Simulation summary

Ba3SnTeS4 in Cmcm, mobile holes (h⁺) by HSE06 + spin-orbit coupling → maximum power factor per unit relaxation time (PF/τ) at 300 K 14 ×10¹⁰ W/(m K² s), maximum power factor per unit relaxation time (PF/τ) at 600 K 24 ×10¹⁰ W/(m K² s), maximum power factor per unit relaxation time (PF/τ) at 900 K 27 ×10¹⁰ W/(m K² s)
BaAu2GeSe2S2 in C2, at 300 K by r2SCAN+rVV10 → cubic anharmonicity of the forces at classical thermal amplitudes as a percentage of the harmonic term 21, four-phonon share of heat-carrying phonon scattering in per cent 13, percentage contribution of tunneling to thermal conductivity 5
SrPdP in P63/mmc by r2SCAN → unscreened plasma energy ħω_pl 4.8 eV, rms Fermi velocity √⟨v_F²⟩ 0.66 ×10⁶ m/s, ħω_ln 14 meV, λ-weighted rms phonon frequency √⟨ω²⟩ 18 meV, λ⟨ω²⟩ 160 meV², median phonon energy weighted by α²F(ω)/ω 13 meV
Ge4Te3Se in R3m by r2SCAN+rVV10 → Ge phonon band center 115 1/cm, Te phonon band center 96 1/cm, Se phonon band center 119 1/cm
BaZrGe2O7 in C2, electrons by r2SCAN + spin-orbit coupling → maximum power factor divided by relaxation time at 300 K with a Seebeck coefficient magnitude of at least 100 μV/K 2.9 ×10¹⁰ W/(m K² s), maximum power factor divided by relaxation time at 600 K with a Seebeck coefficient magnitude of at least 100 μV/K 7.6 ×10¹⁰ W/(m K² s)
Bi3InS6 in Cmc21 by r2SCAN+rVV10 → largest phonon frequency in the Brillouin zone 348 1/cm, zone-center wavenumber νLO of the highest longitudinal mode 348 1/cm, average phonon frequency 157 1/cm, Debye temperature from the first moment of the phonon density of states 302 K, largest gap in the vibrational density of states (VDOS) 12 1/cm, zero-point energy 29.3 meV/atom
Cd3TeS2 in Fdd2 by r2SCAN and r2SCAN+rVV10 → optical dielectric constant 6.28, vibrational part of the static dielectric constant 3.56, refraction index 2.51, linear birefringence 0.012, sub-gap reflectivity R 0.185, electronic polarizability αe 25.5 Å³ per formula unit
BaEu2ZnO5 in Pnma by r2SCAN → Ba phonon band center 90 1/cm, Eu phonon band center 143 1/cm, Zn phonon band center 190 1/cm, O phonon band center 338 1/cm